First-principles data

* ordered ZrPtSTe1.5Se1.5 (space group Cm): DFT (LDA) (remark: doubtful: it includes the strain energy of another functional's geometry) mixing energy relative to ZrPtSSe3 and ZrPtSTe3 in the Pm structure 13.40 meV per atom